Simulation summary

crystal	symmetry	system	theory	result
BaTa2O6	P-31m	-	DFT (PBEsol)	lowest zone-center optical phonon frequency (negative if imaginary) 22.85 1/cm; ⟨ε∞⟩ 4.016; directionally averaged long-wavelength refractive index 2.004; ne − no -0.267
TiAuIn2	P4/mmm	uniaxially strained by -3.6% along [001], zero transverse strain	DFT (PBEsol)	lowest zone-center optical phonon frequency (negative if imaginary) 66.78 1/cm
Sr2PdZnN	P4/mmm	-	PET-MAD-S 1.6 (machine-learned potential)	lowest zone-center optical phonon frequency (negative if imaginary) 53.42 1/cm
Ba4SSe3	Cmmm	+1.2% biaxial strain parallel to (100)	DFT (PBEsol)	lowest zone-center optical phonon frequency (negative if imaginary) 53.98 1/cm; ⟨ε∞⟩ 5.331; directionally averaged long-wavelength refractive index 2.309
TaRhPt	P63/mmc	-	PET-OMat-S (machine-learned potential)	lowest zone-center optical phonon frequency (negative if imaginary) 51.21 1/cm
Li2Mg2SbBi	P4mm	-	PET-OMat-S (machine-learned potential)	lowest zone-center optical phonon frequency (negative if imaginary) 42.12 1/cm
K2ThBr6	P-31m	+1% strain applied along the [11-20] axis	HSE06+D3(BJ)	lowest zone-center optical phonon frequency (negative if imaginary) -28.24 1/cm
SnGe5N8	F-43m	+0.8% biaxial strain parallel to (001)	DFT (PBEsol)	lowest zone-center optical phonon frequency (negative if imaginary) 142.7 1/cm; direction-averaged lattice contribution to the thermal conductivity at 300 K 28.83 W m-1 K-1; κph(300 K) perpendicular to the c axis 27.82 W m-1 K-1; directionally averaged lattice thermal conductivity at 300 K without isotope scattering 30.21 W m-1 K-1
V4CrFe	P4/mmm	+2% biaxial strain parallel to (001)	r2SCAN meta-GGA	lowest zone-center optical phonon frequency (negative if imaginary) 101.4 1/cm
MgCd2SeSTe	Cm	+1% biaxial strain parallel to (001)	DFT (PBEsol)	lowest zone-center optical phonon frequency (negative if imaginary) 45.22 1/cm
Hf2GeTiO8	Cmm2	-	DFT (PBEsol)	lowest zone-center optical phonon frequency (negative if imaginary) 76.42 1/cm; ⟨ε∞⟩ 5.423; directionally averaged long-wavelength refractive index 2.329
SiC	P3m1	+3% biaxial (11-20) strain at constant perpendicular cell length	BEEF-vdW	lowest zone-center optical phonon frequency (negative if imaginary) 163.1 1/cm
ZrTiSi2	P21/m	-	PET-OMat-S (machine-learned potential)	lowest zone-center optical phonon frequency (negative if imaginary) 164.0 1/cm
Ag2Te2Se	C2/m	-	optB88-vdW	lowest zone-center optical phonon frequency (negative if imaginary) 41.74 1/cm
Hg2ZnSTe2	Cm	-	Stillinger-Weber (force field)	lowest zone-center optical phonon frequency (negative if imaginary) 53.92 1/cm
RhSn	P63/mmc	cell parameters taken from RhBi	DFT (PBEsol)	lowest zone-center optical phonon frequency (negative if imaginary) 107.2 1/cm
LuWO4	Cmmm	-	r2SCAN meta-GGA	lowest zone-center optical phonon frequency (negative if imaginary) 51.89 1/cm
CaMn2O8	P-3m1	-	r2SCAN+D3(BJ)	lowest zone-center optical phonon frequency (negative if imaginary) 54.57 1/cm
Sr2Pb	Fm-3m	-	DFT-LDA	lowest zone-center optical phonon frequency (negative if imaginary) 92.26 1/cm
CaMgPH	R-3m	+1% biaxial strain parallel to (11-20)	r2SCAN meta-GGA	lowest zone-center optical phonon frequency (negative if imaginary) 120.5 1/cm
Ba2SrMn2O8	R-3m	+1.5% biaxial strain parallel to (0001)	r2SCAN meta-GGA	lowest zone-center optical phonon frequency (negative if imaginary) -53.78 1/cm
Mo5Al	Cmmm	-	HSE06 hybrid DFT	lowest zone-center optical phonon frequency (negative if imaginary) 126.1 1/cm
CaCo2Si2	I4/mmm	+2.4% biaxial strain parallel to (001)	r2SCAN meta-GGA	lowest zone-center optical phonon frequency (negative if imaginary) 204.9 1/cm
K2TeI6	Fm-3m	-	r2SCAN meta-GGA	lowest zone-center optical phonon frequency (negative if imaginary) -29.53 1/cm; ⟨ε∞⟩ 4.960; directionally averaged long-wavelength refractive index 2.227; ne − no 0.000